Simulation summary

Crystal; System; Method; Remark; Gallium-71 quadrupolar coupling C_Q [MHz]; EFG asymmetry parameter η
amorphous InGaZnO4 generated with a cooling rate of 3 K/ps; Ga atom (bonded to 4 O at 1.81 to 1.93 Å), defect-free, quenched sample 2; r²SCAN; "such values missed their lab check; a learned potential made the glass"; -16.5; 0.86